DFT results

CH2CHCH2* + O* → CH2CCH2* + OH* on Mo(111); rev-vdW-DF2 (remark: this method missed its lab check); activation barrier from the separately adsorbed reactants 1.22 eV
Al3Ni [Pnma], interstitial Cl; RPBE + defect scattering theory (remark: not checked against measurements; a host atom left its site as it relaxed); residual resistivity in the dilute limit (averaged over directions) 33.0 μΩ cm per at.%
near-interfacial (V_In + 3 H) defect in the a-Al2O3/bixbyite In2O3(001) heterostructure, 3.7 Å inside the bixbyite In2O3 layer, measured from interface 1; HSE06 (remark: one site in one model); net spin moment (charge state 0) 0.00 μB
CH3C* dissociation to CH3* + C* on C49-TiSi2(021) (Si termination, a < c < b setting); optB88-vdW//rev-vdW-DF2 (remark: the same calculation in rev-vdW-DF2 missed its lab check); activation barrier from the adsorbed reactant 1.40 eV
N_O in amorphous In-Ga-Zn-O (In:Ga:Zn = 1:2:1), charge state 0, N–Ga bond lengths 1.92, 1.93 and 1.94 Å; r2SCAN (remark: a learned potential made the glass); Bader charge of that N -1.19 e
polar orthorhombic (Pca21) HfO2 with Ce on 6.25% of the cation sites, clamped to the polar phase's (111) plane at +1% biaxial strain, in its own lowest orientation, one quasi-random Hf30Ce2O64 cell; r2SCAN+rVV10 (remark: not checked against measurements); shortest edge of the pseudocubic cell 5.071 Å; middle edge of the pseudocubic cell 5.092 Å; longest edge of the pseudocubic cell 5.273 Å
decomposition of RuF4* to RuF3* + F* over aluminum-terminated RuAl(100) with preadsorbed carbon (7.4 atoms/nm²), slab area 1.07 × 10⁻¹⁴ cm² per cell; rev-vdW-DF2 (remark: this method missed its lab check on clean surfaces' barriers; the surface itself rearranges; the layer rearranges into a lower form than its reference; the layer has a lower arrangement that the search missed; the search may have missed a lower arrangement of the layer; further bonds break past the saddle); reverse activation barrier from the separately adsorbed products 0.70 eV
bare Rh(111), C atom (bonded to H, 2 C and Ru, and to Rh of the surface) of intact adsorbed Ru(EtCp)2, coverage 1.01 per nm²; RPBE ΔSCF on r2SCAN+rVV10 geometries (remark: not checked against measurements; partly dissociated, with a bond stretched by over 18%); core-level C 1s binding-energy shift (relative to C bonded to H, 2 C and Ru in gaseous Ru(EtCp)2, 1.43, 1.43 and 2.18 Å from its heavy neighbours, after adding the adsorbate-free surface's work function) -0.29 eV